Simulation summary

LiCa7Ge3H3 [Pnma], Co on Li's site by r²SCAN with HSE06 band edges (remark: further charges may be stable) → emission width at 300 K (electron capture at charge +1) 0.44 eV
beta-Ga2O3 [C2/m], Be on Ga's site next to S on O's site by HSE06 → binding energy (positive if they attract) (Be_Ga(-1) + S_O(+2) → Be_Ga–S_O(+1)) 1.53 eV, binding energy (positive if they attract) (Be_Ga(-1) + S_O(0) → Be_Ga–S_O(-1)) 0.44 eV